Simulation summary

r²SCAN run on Ir3Rh (I4/mmm, No. 139), (100) surface plane, 7.6 Å thin film finished: density of states within about 0.2 eV of the Fermi energy = 1.516 states/eV per atom
rev-vdW-DF2 run on Sn5Ge9 (Imm2), Al substituting for Sn (site 3 of 5), 1 in 10 finished: density of states within about 0.4 eV of the Fermi energy = 0.173 states/eV per atom
PBEsol+DMFT run on Ba2FeNbO6 (P4/mmm) (remark: not the ground state) finished: maximum long-time d-shell magnetic moment in the paramagnetic phase = 4.541 μB, instantaneous d-shell moment (maximum over sites) = 4.591 μB
DFT-LDA run on Hf2ZrC2N (P3m1, No. 156), (11-20) surface plane, 8.1 Å thin film (remark: doubtful: it includes the strain energy of another functional's geometry) finished: surface energy γ = 3.81 J/m²
r2SCAN+D3(BJ) run on K3Cl2I (P-3m1, No. 164), (11-20) surface plane, 11.4 Å thin film finished: ionisation energy = 5.46 eV
MACE-MPA-0 (machine-learned potential) run on PbBi2TeSe3 (P2/m, No. 10) (remark: doubtful: it includes the strain energy of another functional's geometry) finished: ΔE_mix vs. R-3m PbBi2Te4 and R-3m PbBi2Se4 = -8.608 meV/atom
HSE run on ScHf2Zn9 (C2/m, No. 12), (100) surface plane, 4.2 Å thin film (remark: doubtful: it includes the strain energy of another functional's geometry) finished: surface energy γ = 1.47 J/m²
GGA-PBEsol run on Fe2Pd4SeS3 (Cm, No. 8) finished: density = 8.358 g/cm^3, average nearest-neighbour interatomic distance = 2.255 Å, cell length a = 11.52 Å, unit-cell parameter b = 4.952 Å, unit-cell edge length c = 5.688 Å, lattice parameter β (conventional cell) = 119.3 °
HISS run on K2CuNbSe4 (Fddd, No. 70), (010) surface plane, 6.7 Å thin film finished: calculated direct band gap = 2.970 eV
r²SCAN run on V3W5 (Im-3m), Nb substituting for W (next to 6 V and 2 W), 1 in 20 finished: density of states within about 0.4 eV of the Fermi energy = 0.701 states/eV per atom
GGA-PBEsol run on RbTlIn2ICl3 (Pm, No. 6) finished: largest normal-mode wavenumber at the simulation cell's Brillouin-zone center = 137.2 1/cm
BLYP run on Mg3Y3RhAgCu (P3, No. 143), V_Mg^{0}, 27-atom supercell finished: density of states within about 0.4 eV of the Fermi energy = 0.769 states/eV per atom
HSE06+D3 run on Zr2Se3Te (C2/m, No. 12), isolated sheet, 1L nanosheet finished: calculated direct band gap = 0.711 eV
r²SCAN run on Mg3Y3RhPd2 (P-62m, No. 189), (10-10) surface plane, 19.0 Å thin film finished: workfunction = 3.07 eV
HSE run on LiNi2P2 (I4/mmm, No. 139), Cd_Li, 1-in-5 replacement finished: density of states within about 0.4 eV of the Fermi energy = 0.356 states/eV per atom
r²SCAN run on MgAu6Ag (P-6m2), neutral Au vacancy (site 1 of 2), 24-atom cell finished: average displacement of first-nearest-neighbor atoms away from the defect site = -0.051 Å, displacement d_max of the most displaced host atom = 0.098 Å
DFT-LDA run on perovskite zinc metagermanate (Pnma, No. 62), B_Ge, x_B = 12.5% finished: calculated widest gap in the density of states around EF = 0.887 eV, calculated energy gap between occupied and unoccupied states = 0.887 eV
r²SCAN run on TaW4Mo (P2_1/m, No. 11), (001) surface plane, 15.5 Å thin film finished: surface energy γ = 3.42 J/m²
HSE run on NbWS2Se2 (P3m1, No. 156), V_Se^{0} (site 4 of 4), vs. pure elements, 48 atoms/cell (remark: doubtful: it includes the strain energy of another functional's geometry) finished: formation energy E_f = 1.79 eV
optB88-vdW run on NbVMo3 (Cmcm), (110) surface, 8.5 Å film finished: density of states within about 0.2 eV of the Fermi energy = 0.798 states/eV per atom
PET-MAD-S 1.6 (machine-learned potential) run on LaRh6Ge4 (P-6m2, No. 187), N_i^{0}, vs. pure elements, 33 atoms/cell finished: formation energy E_f = 2.05 eV
DFT-LDA run on Ti2Pd2GaSb (I-42d, No. 122), (110) surface plane, 8.5 Å thin film (remark: doubtful: it includes the strain energy of another functional's geometry) finished: surface energy γ = 1.94 J/m²
r²SCAN run on δ-Pd2Al3, Cu_Pd, 1-in-18 replacement finished: substitution energy E_sub = 1.37 eV
r2SCAN+rVV10 run on Hf3SnSe6Te2, isolated sheet finished: density of states within about 0.4 eV of the Fermi energy = 0.142 states/eV per atom